First-principles data

Task: estimate the the RPA on a second structure type (on r2SCAN's orbitals) result for RbHgSb in P63/mmc, No. 194.
Answer: relative energy of the half-Heusler form by the RPA 266 meV per atom and absolute RPA energy difference from the half-Heusler form 266 meV per atom

Q: What does the RPA on a second structure type (on r2SCAN's orbitals) give for RbHgAs in P63/mmc, No. 194?
A: The relative energy of the half-Heusler form by the RPA is 352 meV per atom and the absolute RPA energy difference from the half-Heusler form is 352 meV per atom.

Task: estimate the the RPA on a second structure type (on r2SCAN's orbitals) result for LiBeAs in P4/nmm, No. 129.
Answer: relative energy of the half-Heusler form by the RPA 61 meV per atom

Task: estimate the the RPA on a second structure type (on r2SCAN's orbitals) result for RhPdSb in P4/nmm.
Answer: relative energy of the half-Heusler form by the RPA 159 meV per atom

Q: What does the RPA on a second structure type (on r2SCAN's orbitals) give for RbHgBi in P63/mmc?
A: The relative energy of the half-Heusler form by the RPA is 194 meV per atom and the absolute RPA energy difference from the half-Heusler form is 194 meV per atom.